Computed values

Crystal, Space group, Case, Theory, Remark, Result
Ir(CH2CHCH2)(CO)3* dissociation to Ir(CH2CCH2)(CO)3* + H* on CH2CHCH2/Ir(211) with 2.2 CH2CHCH2 species/nm², -, 1.82 nm² cell, r2SCAN+rVV10//rev-vdW-DF2, the same calculation in rev-vdW-DF2 missed its lab check on clean surfaces' barriers; it may split as it lands, activation barrier from the adsorbed reactant 0.19 eV
amorphous Al2O3 on amorphous InGaZnO4, -, O atom (bonded to 1 S at 1.61 Å and 2 Ga at 1.96 to 2.05 Å; bonded to the added S; 2.5 Å into the amorphous InGaZnO4 from the interface) at an O vacancy with added S (charge +6; 2.3 Å into the amorphous InGaZnO4 from the interface) in a stack, HSE06 hybrid DFT, one small model of the interface; includes a wider rearrangement of the stack; an unsure alignment; atoms move off their sites; the passivant doesn't stay bonded at the defect, intrinsic-atomic-orbital (IAO) charge of O (ground state) -0.71 e
ZnInGaO4, "R3m, No. 160", "substitutional niobium on the gallium site, ordered model, charge +2, no free-carrier scattering, 1e20 defects/cm³, 300 K, relaxation-time approximation", HSE06 (partly with r2SCAN force constants) + T-matrix and Boltzmann transport, "the same calculation in r2SCAN missed its lab check on dopants that give free carriers; the defect's scattering is probably a little low; the real, disordered material conducts heat much less well", phonon mean free path (below which 50% of the heat is carried) 180 nm
an N vacancy near the interface of pseudomorphic Al0.5Ga0.5N on GaN(0001), -, "0.9 Å into the GaN from interface 2, the N face, (000-1), of GaN against Al0.5Ga0.5N, at a site bonded to 1 Al + 3 Ga", HSE06 hybrid DFT, one site in one model; this method missed its lab check, effective correlation energy U (charge +2) -0.20 eV; effective correlation energy U (charge +1) 2.75 eV; effective correlation energy U (charge 0) 0.16 eV
amorphous Ga-Zn oxide (Ga:Zn = 1:1), -, "O atom (bonded to 1 Ga and 2 Zn at 1.84 to 1.92 Å), defect-free, quenched sample 4", LAK on r2SCAN geometries, such values missed their lab check; a learned potential made the glass, quadrupole coupling C_Q of ¹⁷O 4.54 MHz
(2×1) Si0.5Ge0.5(100) with one fluorine atom chemisorbed on each atom of the surface dimers, -, "etch step F2(g) → F (on a further Si) + F (on the site's own Si), with the surface's Ge-Si and Si-Ge parted (the first reaction of F2 near the Si-Si back bond of (*Ge)(*Si)SiF2; once the site has reacted with 1 F2), at a site with one Si that starts bonded to F at 1.59, F at 1.59, Si at 2.34 and Ge at 2.38 Å, 1.22 nm² cell", HSE06-D3(BJ)//r2SCAN+rVV10, not checked against measurements; one random arrangement of the alloy, adsorption energy before reaction (negative if bound) -0.01 eV; reaction energy (from the separated reactants to the product) -6.90 eV
gas-phase reaction Pt(CH3)2(COD) + Zn(C2H5)2 → Pt(C2H5)(CH3)(COD) + Zn(C2H5)(CH3), -, "cod: 1,5-cyclooctadiene", r2SCAN-D4//ωB97X-D3(BJ), not checked against measurements, reaction enthalpy at 298 K -11.0 kJ/mol
W, "Im-3m, No. 229", Ar_i diffusion, r2SCAN meta-GGA, "not checked against measurements; the small cell strains the interstitial, raising its energy; the small cell strains the saddle, raising its energy", migration barrier for diffusion in three dimensions (without zero-point energy) 0.31 eV; migration barrier for diffusion in three dimensions (with zero-point energy) 0.29 eV
clean Pt(111), -, "ordered monolayer of the phosphonic acid C10H6F17O3P (R-PO(OH)2 → RPO3* + H2, R = 1H,1H,2H,2H-perfluorodecyl), 2.5 molecules per nm², 1 per cell", optB88-vdW on rev-vdW-DF2 geometries, not checked against measurements; noisy by about 0.05 eV, work function of the uncoated surface 6.00 eV
(110)-oriented silicon in which every top surface atom carries one H atom, -, "etch step (*Si)(*SiH)2SiH + NF2(g) → (*Si)(*SiH)2Si• + NHF2(g) (NF2• taking H), 1.25 nm² cell", HSE06-D3(BJ)//r2SCAN+rVV10, not checked against measurements, "adsorption energy before reaction (negative if bound) -0.09 eV; reaction energy (from the separated reactants to the separated products) 0.13 eV; reaction energy (from the separated reactants to the adsorbed products, before desorption) -0.09 eV; desorption energy of the gaseous product 0.22 eV"
amorphous Si3N4 surface bearing 4.3 F nm⁻² and 4.3 NH nm⁻², -, "Zr atom (bonded to 4 Cl, and to N of the surface) of intact adsorbed ZrCl4, coverage 0.86 per nm²", r2SCAN+rVV10, "one small patch, and a learned potential made the glass; the surface is metastable, as it has a lower form", shortest bond length Zr-Cl 2.34 Å; longest bond length Zr-Cl 2.37 Å; bond length Zr-N (to the surface) 2.42 Å; height above the adsorbate-free surface's top heavy atom 1.6 Å
"aqueous conversion of [Pb(HSO4)(H2O)5]⁺ (roughly octahedral, singlet, ligand bound by 1 sulfuryl O, protonated at sulfuryl O) to [Pb(HSO4)(H2O)3]⁺ (seesaw, singlet, ligand bound by 1 sulfuryl O, protonated at sulfuryl O)", -, "balanced by liquid water; ligand, in any protonation state: sulfate", r2SCAN-D4/SMD//B3LYP-D4 with no outer waters, not checked against measurements, standard Gibbs energy change at 25 °C -4.1 kJ/mol
HfSi2, Cmcm, "free-standing 1.89 nm thick (110) film, 32 atomic layers, both faces Si-terminated and cut 0.38 Å above the next Si layer", r2SCAN meta-GGA, -, density of states at the Fermi level 0.251 states/(eV atom)
HCHO* dissociation to HCO* + H* on CH2CHCHCH2/Mo(110) with 1.8 CH2CHCHCH2 species/nm², -, 1.12 nm² cell, harmonic transition-state theory on r2SCAN+rVV10//rev-vdW-DF2, the same calculation in rev-vdW-DF2 missed its lab check on clean surfaces' barriers; the layer has a lower arrangement that the search missed; any barrier to entering the layer is left out, "log10 of the reaction probability per collision from the gas (300 °C, if the layer doesn't block it) 0.0"
the aqueous cleavage of the Si-C bond of Si(OH)F2-CH2SiH3 (a cluster model of SiC or SiCO) by HF with H3O⁺, -, "3 further explicit waters, etchant at 1 mol/L, its parts already together, associative path", r2SCAN-D4/SMD//B3LYP-D4, this method missed its lab check; the change with temperature is unreliable, "log10 of the Eyring rate per bond in s⁻¹ (80 °C, 1 mol/L of preassociated etchant) -8.6"
"4H-SiC(000-1), with one H on each top C atom, after adsorbing 8.1 H per nm²", -, "reaction 1/2 H2(g) → H(surface), 0.98 nm² cell", RPA@PBEsol//r2SCAN+rVV10, "r2SCAN+rVV10 missed its lab check on metals; a rebuilt layer, which a real surface needn't reach; on the hexagonally stacked one of this polytype's two terraces", mean reaction energy (from zero up to this coverage) 0.19 eV
reaction Zr(C2H5)CpCl2* → Zr(C2H4)CpCl2* + H* on Al-terminated D023-ZrAl3(110), -, -, harmonic transition-state theory on rev-vdW-DF2, "this method missed its lab check on barriers; a bond is so stretched that an adsorbate may be little more than its pieces; the barrier may be too low, as DFT didn't follow the whole path; the barrier may be far too high, as the path may not begin at the reactant's lowest pose", log10 of the forward rate constant in s⁻¹ (200 °C) 4.0; log10 of the forward rate constant in s⁻¹ (300 °C) 5.6; log10 of the forward rate constant in s⁻¹ (400 °C) 6.7
"bare diamond(100), with symmetric dimers (2×1)", -, "O atom (bonded to H and C) of intact adsorbed acetic acid, coverage 0.99 per nm²", r2SCAN on r2SCAN+rVV10 geometries, "a lower magnetic state wasn't used; at best metastable, as a reacted form is lower", "Bader charge of O (ground state) -1.20 e; Bader charge of O (with the core hole, counting its charge) -0.72 e; adsorbate's gain of Bader electrons with the core hole (which overstates the charge transfer) 0.37"
N-on-O substitutional defect near the amorphous HfO2/amorphous In3GaZn2O8 heterointerface, -, "6.4 Å into the amorphous In3GaZn2O8 from interface 1, at a site bonded to 1 Ga + 2 In + 1 Zn", HSE06 hybrid DFT, one site in one model; shallow levels aren't counted; includes a wider rearrangement of the stack; a more oxidized form may be more stable; its depth differs with its charge, stable charge with the Fermi level at the VBM of amorphous In3GaZn2O8 5 e; stable charge with the Fermi level at the CBM of amorphous In3GaZn2O8 -1 e
CuAl2, I4/mcm, "La on Cu's site, rich limits set by the pure elements or spontaneous vacancies, ignoring other compounds", optB86b-vdW on r2SCAN geometries, "not checked against measurements; the whole cell distorts, so it may depend on the cell's size", "solution energy (Cu-rich, La from bulk La) 2.70 eV; solution energy (Al-rich, La from bulk La) 2.22 eV"
clean Ge(100)-p(2×2) with buckled dimers, -, "P atom (in Cl2P; bonded to 2 Cl, and to Ge of the surface) of reacted PCl3 (split into Cl2P (on Ge) and Cl (on Ge)), coverage 0.78 per nm²", r2SCAN ΔSCF on r2SCAN+rVV10 geometries, "not checked against measurements; other products may be lower; less sure, as electrons probably drifted into a level that the hole pulls down", core-level P 2p3/2 binding-energy shift (relative to P bonded to 3 Cl in gaseous PCl3) -3.77 eV; final-state (screening) part of the P 2p3/2 shift (relative to P bonded to 3 Cl in gaseous PCl3) -2.71 eV
V_S–Cl complex near the a-SiO2/1L-MoS2 interface, -, 1.5 Å into the monolayer MoS2 from interface 1, r2SCAN+rVV10, one site in one model; not checked against measurements, "passivation reaction energy (negative if exothermic) exchanging atoms with Cl2 molecules (Fermi level at mid-gap of monolayer MoS2) -2.37 eV; passivation reaction energy (negative if exothermic) from HCl, releasing 1/2 H2 (Fermi level at mid-gap of monolayer MoS2) -1.41 eV"
a shorted capacitor of polar (Pca21) Hf0.5Zr0.5O2 (001) between Mo(110) electrodes, -, "8 cation planes thick, ordered alloy, bcc Mo strained to fit the film, abrupt single-domain model, polarization counted from cubic fluorite, with 1/6 O removed for each outermost cation at its top interface, at the bottom electrode", PBEsol on r2SCAN+rVV10 geometries, the same calculation in r2SCAN+rVV10 missed its lab check; includes any change in the interface's bonding, change in the electron barrier on polarization switching (pointing away from the electrode minus toward it) 0.05 eV
"initially bare amorphous HfO2, then with 0.8 HBr per nm² added", -, "recoil ejection of Br from the surface, kick along the outward normal to the Br atom, which has 1 Br-Hf bond to the surface and is outermost, 1.19 nm² cell at 0 K, one trajectory after a recoil of 5.534 eV", r2SCAN molecular dynamics, the fragment may still share charge with the slab where its flight was stopped; a learned potential made the glass, kinetic energy of the Br along the normal (at 14.8 fs) 4.86 eV; kinetic energy of the Br along the normal (at 29.8 fs) 3.96 eV; kinetic energy of the Br along the normal (at 47.8 fs) 3.14 eV; kinetic energy of the Br along the normal (at 65.8 fs) 2.57 eV; kinetic energy of the Br along the normal (at 86.8 fs) 2.12 eV; kinetic energy of the Br along the normal (at 110.8 fs) 1.79 eV